formula, space group, case, method, remark, result
MnRh5Se8, I-4m2, "neutral Rh vacancy (6-fold site), 28-atom cell, from the pure elements", PBEsol, -, ΔE_f 1.58 eV
Mn3Al2B2, Cmmm, "(100) surface, 7.1 Å film", PBEsol, -, surface energy σ 3.09 J/m2
Pd2Te, -, "(001) film, about 12 Å thick, with Ag for the outermost Pd", LDA, -, work function φ 4.36 eV
monoclinic Zr6TiVN2, #8, -, r2SCAN, -, E_form -0.75 eV atom⁻¹
hexagonal Sc5Ge3, #193, "silver-for-scandium substitution (Ag_{Sc}) (15-fold site), 1 of 20 replaced", r2SCAN, -, substitution energy 1.96 eV
La8Ge3Se5, R-3m, "Cl substituting for Se (site 1 of 3), 1 in 10", r2SCAN, -, substitution energy 0.57 eV
monoclinic ordered W0.5Mo0.5S0.5Se1.5, #11, "2D slab, 1L", optB86b-vdW, doubtful, CBM depth below vacuum 4.01 eV
triclinic Y8IrZn2, #2, "neutral yttrium on the zinc site (Y_{Zn}), 33 atoms per supercell", HSE12, -, density of electronic states g(E) within roughly 0.4 eV on either side of the Fermi level 0.559 states/eV per atom